First-principles data

Within r2SCAN, Sr$_{4}$Th$_{3}$UN$_{8}$ [No. 166] is found to have an average volume of strontium atoms by Bader partitioning of 18.1 Å³, an average volume of thorium atoms by Bader partitioning of 19.5 Å³, an average volume of uranium atoms by Bader partitioning of 17.3 Å³ and an average volume of nitrogen atoms by Bader partitioning of 16.9 Å³.
Ca$_{2}$LaAlN [No. 123] was studied in r2SCAN, where its magnetization M equals 0.13 μB per atom.
Within r2SCAN+rVV10, Ca$_{3}$In$_{2}$As$_{4}$ [No. 58] is found to have an occupied As 4p band center relative to the valence band maximum of -2.24 eV.
Zr$_{2}$NbRu$_{5}$B$_{2}$ [No. 127] was studied in r2SCAN, where its lightness (L*) equals 80, its a* (CIELAB colour) equals 0.00, its b* value equals 0.00 and its chroma C* equals 1.
Within HSE06, SrUTaO$_{6}$ [No. 163] is found to have a calculated minimum direct band gap of 3.63 eV.
Within r2SCAN, YNi$_{2}$Al$_{3}$ [No. 191] is found to have an average volume of yttrium atoms by Bader partitioning of 15.4 Å³, an average volume of nickel atoms by Bader partitioning of 22.2 Å³ and an average volume of aluminum atoms by Bader partitioning of 11.4 Å³.
RbTi2Br8 [P-1] was studied in r2SCAN+U+rVV10, where its nearest-neighbour bond length d(Ti–Br) equals 2.37 Å and its nearest-neighbour bond length d(Rb–Br) equals 3.74 Å.
Within r2SCAN, AgAu$_{2}$Sn$_{8}$ [No. 12] is found to have a N(E$_{F}$) including spin-orbit coupling of 0.42 per eV per atom.
K3ScIn2O6 [C2/m] was studied in r2SCAN, where its hull distance equals 21 meV atom⁻¹, its energy of cohesion equals 4.57 eV per atom and its density equals 4.74 g/cm^3.
Within r2SCAN, LaPt4Si [Cmcm] is found to have an E$_{form}$ of -0.95 eV per atom.
Within r2SCAN+rVV10, KLiReBr$_{6}$ [No. 163] is found to have a bromine electric field gradient (V$_{zz}$) of 33.1 ×10²¹ V/m², an asymmetry parameter η of the Br EFG tensor of 0.15, a magnitude of e²qQ/h at the Br site of 247 MHz and a highest Br NQR frequency of 124 MHz.
Within r2SCAN, K$_{4}$ZnF$_{6}$ [No. 167] is found to have an average K Bader charge of 0.88 e, an average Zn Bader charge of 1.47 e and an average F Bader charge of -0.83 e.
Within r2SCAN+rVV10, NaPbYCl6 [P-31c] is found to have a conduction-band effective mass of 1.30 mₑ.
Within r2SCAN+U, Na$_{2}$Tl$_{2}$CoF$_{6}$ [No. 12] is found to have an absolute value of the spin moment μ$_{S}$ at the Co site (SOC included) of 2.65 μ_B and a net spin moment with SOC of 3.00 μB per formula unit.
Within r2SCAN, AgScCr2O8·2H2O [P-1] is found to have a shear elastic modulus of 19.8 GPa, a Young modulus of 52.7 GPa, a Poisson's ratio of 0.33, a density of 3.49 g/cm^3, a bulk modulus of 46.5 GPa and a universal anisotropy index A^U of 2.1.
CuAu$_{8}$Ge$_{2}$ [No. 12] was studied in r2SCAN, where its per-atom electron population of the occupied Cu(3d) states equals 9.8, its centroid of the occupied Cu 3d PDOS (E$_{F}$ = 0) equals -2.58 eV, its per-atom electron population of the occupied Au(5d) states equals 9.7, its centroid of the occupied Au 5d PDOS (E$_{F}$ = 0) equals -4.54 eV, its per-atom electron population of the occupied Ge(4s) states equals 1.8 and its centroid of the occupied Ge 4s PDOS (E$_{F}$ = 0) equals -8.29 eV.